At the r2SCAN with HSE06 band edges + a hydrogenic model with r2SCAN's band mass level, a B dopant on an O site (BO) in anatase TiO₂ (I4₁/amd) (in the growth that favours it most, with chemical potentials relative to the elements of -0.57 eV for B and -3.89 eV for O) (remark: not checked against measurements) shows a formation energy with Fermi level at valence band top (charge +4) of -12.20 eV, a formation energy with Fermi level at valence band top (charge +3) of -8.64 eV, a formation energy with Fermi level at valence band top (charge +2) of -5.04 eV, a formation energy with Fermi level at valence band top (charge +1) of -1.43 eV and a formation energy with Fermi level at valence band top (charge 0) of 2.20 eV. According to r2SCAN ΔSCF, a Ga atom (neighbours O at 1.85, 1.85, 1.90 and 1.90 Å; nearest metal Zn at 2.87 Å; 2.46 Å from the defect) at interstitial H (charge +1; as a hydroxyl; nearest metals Zn at 2.3 Å, Zn at 2.4 Å, Ga at 2.5 Å, Ga at 2.8 Å and In at 3.2 Å) in non-crystalline InGaZnO₄ formed by cooling at 270 kelvin per picosecond (remark: not checked against measurements; a learned potential made the glass; without the cell's charged background, about 0.2 eV higher per unit of positive charge) has a core-level Ga 2p binding-energy shift (relative to its element's mean in the defect-free film) of 0.63 eV.